CaInN (P4/nmm) by PET-OMAD-S (machine-learned potential) => G_VRH 48.86 GPa, isotropic Young's modulus in the Voigt–Reuss–Hill (VRH) scheme 120.7 GPa, stiffness matrix element C11 125.3 GPa, stiffness matrix element C12 49.50 GPa, stiffness matrix element C13 32.90 GPa, stiffness matrix element C33 215.4 GPa